{"formula": "Ca2BiVO6", "sg": "Cmc21, no. 36", "xc": "r2SCAN+rVV10", "ρ_calc [g/cm³]": 5.02, "energy above the convex hull of competing phases [meV per atom]": -41, "cohesive energy per atom [eV per atom]": 5.65}
{"formula": "calcium copper titanium oxide", "sg": "Im-3, no. 204", "xc": "r2SCAN meta-GGA", "ρ_calc [g/cm³]": 5.06, "energy above the convex hull of competing phases [meV per atom]": 11, "cohesive energy per atom [eV per atom]": 5.91}
{"formula": "brownmillerite La2Co2O5", "xc": "r2SCAN+U", "ρ_calc [g/cm³]": 6.34, "energy above the convex hull of competing phases [meV per atom]": 24}
{"formula": "K2IrBrF5", "sg": "Cmcm, no. 63", "xc": "r2SCAN meta-GGA", "ρ_calc [g/cm³]": 4.30, "energy above the convex hull of competing phases [meV per atom]": 23, "cohesive energy per atom [eV per atom]": 3.80, "Fermi-level density of states [per eV per atom]": 0.61}
{"formula": "Sc5Rh3S12", "sg": "R-3, no. 148", "xc": "r2SCAN meta-GGA", "ρ_calc [g/cm³]": 3.77, "cohesive energy per atom [eV per atom]": 5.16}
{"formula": "GdLuO3", "sg": "R3c, no. 161", "xc": "r2SCAN meta-GGA", "ρ_calc [g/cm³]": 8.81, "energy above the convex hull of competing phases [meV per atom]": 38, "cohesive energy per atom [eV per atom]": 7.12}
{"formula": "ThOs", "sg": "Cmcm", "xc": "DFT (PBE)", "ρ_calc [g/cm³]": 15.11, "cohesive energy per atom [eV per atom]": 7.61, "Fermi-level density of states [per eV per atom]": 0.44}
{"formula": "V2OSe2", "sg": "I4/mmm, no. 139", "xc": "DFT (PBE)", "ρ_calc [g/cm³]": 4.42, "energy above the convex hull of competing phases [meV per atom]": 11, "cohesive energy per atom [eV per atom]": 5.06, "Fermi-level density of states [per eV per atom]": 0.87}